DFT results

* In2Al3As4Sb (space group R3m): PET-OMat-S+D3(BJ) (machine-learned potential) heat of formation -0.21 eV/atom
* Na2CsScF6 (space group I4/m): PET-MAD-S 1.6+D3(BJ) (machine-learned potential) heat of formation -3.37 eV/atom
* cubic BaTiO3: SCAN heat of formation -3.44 eV/atom; vs observed: BaTiO3 (P4mm): formation enthalpy -1659.8 kJ/mol (298 K)
* Ga2SbCl (space group P-6m2, hexagonal): MACE-MPA-0 (machine-learned potential) (remark: doubtful: it includes the strain energy of another functional's geometry) heat of formation -0.26 eV/atom
* Zn2Cl3Br (space group P3m1, trigonal): PET-OMat-S+D3(BJ) (machine-learned potential) heat of formation -1.26 eV/atom
* CdSnO3 (space group R32): WC (remark: doubtful: it includes the strain energy of another functional's geometry) heat of formation -1.45 eV/atom
* YSc2Al3N6 (space group Amm2): DFT (r2SCAN) heat of formation -1.55 eV/atom
* CaSrHf2O6 (space group Amm2, orthorhombic): MACE-MPA-0 (machine-learned potential) heat of formation -3.48 eV/atom
* monoclinic WO3 (space group P21/c): DFT (PBEsol) (remark: doubtful: it includes the strain energy of another functional's geometry) heat of formation -2.18 eV/atom; vs observed: formation enthalpy -2.116 eV/atom
* rock-salt GeSe (space group Fm-3m): DFT (LDA) (remark: doubtful: it includes the strain energy of another functional's geometry) heat of formation -0.22 eV/atom; vs observed: GeSe (Pnma): formation enthalpy -50.3 kJ/mol (298.15 K)
* CaBe3O4 (space group P-62c, hexagonal): MACE-MPA-0 (machine-learned potential) heat of formation -2.88 eV/atom
* SrPbHf2Se6 (space group Amm2, orthorhombic): DFT (PBEsol) heat of formation -1.21 eV/atom
* Ba2GaTaO6 (space group P4/mmm): WC (remark: doubtful: it includes the strain energy of another functional's geometry) heat of formation -2.78 eV/atom
* K2BiNbO6 (space group P4/mmm): DFT (PBEsol) heat of formation -1.89 eV/atom
* InSn (space group P63/mmc, hexagonal): DFT (PBEsol) heat of formation 0.08 eV/atom
* Ge2SSe (space group Pm, monoclinic): DFT (PBEsol) (remark: doubtful: it includes the strain energy of another functional's geometry) heat of formation -0.26 eV/atom
* Ga5AlAs6 (space group R3, rhombohedral): DFT (LDA) (remark: doubtful: it includes the strain energy of another functional's geometry) heat of formation -0.32 eV/atom
* Sn2WSiO8 (space group R3m, rhombohedral): DFT (PBEsol) heat of formation -1.81 eV/atom
* Al6N5P (space group P3m1): DFT (LDA) (remark: doubtful: it includes the strain energy of another functional's geometry) heat of formation -1.41 eV/atom
* Li2BiSbF12 (space group P-1, triclinic): DFT (PBEsol) heat of formation -2.26 eV/atom
* HfTi3O8 (space group Cm, monoclinic): DFT (PBEsol) heat of formation -3.21 eV/atom
* In5As2Sb3 (space group I-4m2, tetragonal): SevenNet-0 (machine-learned potential) heat of formation -0.15 eV/atom
* TiTa3Ru4 (space group Cmmm, orthorhombic): BLYP (remark: doubtful: it includes the strain energy of another functional's geometry) heat of formation -0.42 eV/atom
* InGa4N5 (space group I-4): DFT (PBE) (remark: doubtful: it includes the strain energy of another functional's geometry) heat of formation -0.25 eV/atom
* W2CrReO12 (space group Imm2, orthorhombic): DFT (PBEsol) heat of formation -1.86 eV/atom
* Rb5PF2 (space group P4/mmm, tetragonal): PET-MAD-S 1.6+D3(BJ) (machine-learned potential) heat of formation -1.55 eV/atom
* AgH2N (space group P42/ncm): PBE+D3(BJ) heat of formation 0.20 eV/atom
* Nb2SnC MAX phase: DFT (PBEsol) heat of formation -0.54 eV/atom
* W4GaAlC2 (space group P-6m2): DFT (PBEsol) heat of formation -0.01 eV/atom
* MgZn4Se3Te2 (space group R3m, rhombohedral): SevenNet-l3i5 (machine-learned potential) heat of formation -0.66 eV/atom
* TaTi2Se6 (space group C2/m): rVV10 heat of formation -0.97 eV/atom
* GeZrO4 (space group P21/m): DFT (LDA) heat of formation -2.84 eV/atom